Calculated properties

According to a mean-field microkinetic model on rev-vdW-DF2 (worse than guessing on published processes), CoSi thermal ALD (Co(acac)2 → SiH2Cl2) on Co/Si-terminated CoSi(100) (doses: 10 Pa for 2 s then 100 Pa for 10 s, with 5 s purges, acac: acetylacetonate) (remark: this model missed its lab check; growth from the precursor alone may be false; the model has no sink for the precursor's carbon, so any that stays limits growth; some by-products' volatility is assumed; self-limited growth, off the film's composition, with solid C favoured) has a net Co deposition per ALD cycle at 400 °C of 0.32 atoms/nm² and a net Si deposition per ALD cycle at 400 °C of 0.65 atoms/nm². According to a mean-field microkinetic model on RPBE//rev-vdW-DF2 (worse than guessing on published processes), CoCl2/SiH3CH3 thermal ALD of CoSi2 (CoCl2 dosed first) on Si-terminated CoSi2(111) (doses: 10 Pa for 2 s then 100 Pa for 10 s, with 5 s purges) (remark: this model missed its lab check; growth from the precursor alone may be false; some by-products' volatility is assumed; saturation is unsure, as dense layers rebuild the surface; no growth of CoSi2; that may be false, as this functional puts deposition too far uphill; not yet steady) has a net Co deposition per ALD cycle at 100 °C of 0.00 atoms/nm² and a net Si deposition per ALD cycle at 100 °C of 0.00 atoms/nm².